Simulation summary

LiNbS2 (P3m1)
functional: LDA
remark: doubtful: it includes the strain energy of another functional's geometry
configurational energy (P63/mmc ordering taken as zero): 225.9 meV/atom

trigonal NaLiSe2 (P3m1, #156)
functional: HSEsol
remark: doubtful: it includes the strain energy of another functional's geometry
configurational energy (P63/mmc ordering taken as zero): -9.328 meV/atom

trigonal TiMoN2 (P3m1, #156)
functional: r2SCAN
remark: doubtful: it includes the strain energy of another functional's geometry
configurational energy (P63/mmc ordering taken as zero): -17.57 meV/atom

hexagonal NaLiS2 (P-6m2, #187)
functional: TPSS
remark: doubtful: it includes the strain energy of another functional's geometry
configurational energy (P63/mmc ordering taken as zero): 36.55 meV/atom

trigonal CrWN2 (P-3m1, #164)
functional: r2SCAN
remark: doubtful: it includes the strain energy of another functional's geometry
configurational energy (P63/mmc ordering taken as zero): 73.14 meV/atom